Simulation summary

a single Si adatom on clean ZrN(100) was studied in rev-vdW-DF2 (remark: not checked against measurements; the program warned about an electronic state), where its adsorption energy from the free atom (negative if bound) equals -4.754 eV.
a Sn adatom on Cu(100) was studied in RPBE (remark: the same calculation in r2SCAN+rVV10 missed its lab check on metal adatoms), where its adsorption energy from the free atom (negative if bound) equals -3.161 eV.
Within RPBE, a Ga adatom on Au(111) (remark: the same calculation in r2SCAN+rVV10 missed its lab check on metal adatoms) is found to have an adsorption energy from the free atom (negative if bound) of -2.340 eV.
a single H adatom on clean TaC(100) was studied in r2SCAN+rVV10 (remark: not checked against measurements), where its adsorption energy from the free atom (negative if bound) equals -2.475 eV.
Within DFT (PBEsol), an isolated Co adatom on Al(111) with 25% Ti in the top layer (remark: the same calculation in r2SCAN+rVV10 missed its lab check on metal adatoms; the adatom is metastable, as it's lower once it enters or rearranges the surface; functionals disagree on its spin; the added element's arrangement is assumed) is found to have an adsorption energy from the free atom (negative if bound) of -4.394 eV.
Within DFT (PBEsol), an In adatom on W(100) (remark: the same calculation in r2SCAN+rVV10 missed its lab check on metal adatoms) is found to have an adsorption energy from the free atom (negative if bound) of -3.992 eV.
Within DFT (PBEsol), a single Mn adatom on clean InP(110) (remark: the same calculation in r2SCAN+rVV10 missed its lab check on metal adatoms; the adatom is metastable, as it's lower once it enters or rearranges the surface) is found to have an adsorption energy from the free atom (negative if bound) of -2.792 eV.
Within rev-vdW-DF2, the Pb adatom on single-layer 1T-PtSe2 (remark: the same calculation in r2SCAN+rVV10 missed its lab check on metal adatoms) is found to have an adsorption energy from the free atom (negative if bound) of -1.783 eV.